DFT results

According to DFT-LDA, a (10-10)-oriented surface of Mg5Pb [P-62m, hexagonal] (9.6 Å thick film) has a work function φ of 3.61 eV.
According to PET-MAD-S 1.6 (machine-learned potential), a (110)-oriented surface of half-Heusler HfPtGe (8.6 Å thick film) has an E_surf of 2.10 J/m².
According to DFT-LDA, AsP [R3m, rhombohedral] has a mixing energy relative to As and P in the R-3m structure of 49.85 meV/atom, an arithmetic mean of the Voigt and Reuss shear moduli of 52.07 GPa and an E_VRH of 123.2 GPa.
At the DFT (PBEsol) level, a (100)-oriented surface of PtNiAl2 [I4/mmm, tetragonal] (10.4 Å thick film) shows a density of states within about 0.2 eV of the Fermi energy of 0.410 states/eV per atom.
According to r2SCAN+rVV10, a (010)-oriented surface of SnSiO4 [P21212, orthorhombic] (7.4 Å thick film) has an E_vac − E_CBM of 5.09 eV.
According to EAM (force field), the (010) surface of TiMo4 [Fmmm] (6.8 Å film) has an E_surf of 2.00 J/m².
At the r2SCAN meta-GGA level, a (001)-oriented surface of baddeleyite-type hafnia (7.9 Å thick film) shows an E_surf of 1.60 J/m².
At the RPBE+D3 level, a (010)-oriented surface of In6As5Sb [Cm, monoclinic] (6.5 Å thick film) shows an E_vac − E_CBM of 4.34 eV.
According to DFT (PBEsol), a Ga substitutional on Si (10-fold site) in Zr2TiNiSi4 [Pm, monoclinic] (with 25% gallium) has a length of lattice vector a of 5.113 Å, a unit-cell parameter b of 3.753 Å, a lattice constant c of 6.770 Å, an average distance from the impurity site to the 10 nearest atoms of 2.660 Å and a ΔV/V (per-atom volumes) of 2.160 %.
According to DFT (PBE), the (010) surface of AlNbO4 [Cmmm] (9.7 Å film) (remark: doubtful: it includes the strain energy of another functional's geometry) has an E_surf of 0.36 J/m².
At the DFT (PBE) level, a (11-20)-oriented surface of Ni3Cu3Al2 [R-3m, rhombohedral] (10.2 Å thick film) shows a work function φ of 4.80 eV.
According to DFT (PBE), a (0001)-oriented surface of ilmenite-type zinc metastannate (4.8 Å thick film) has an E_vac − E_VBM of 6.72 eV.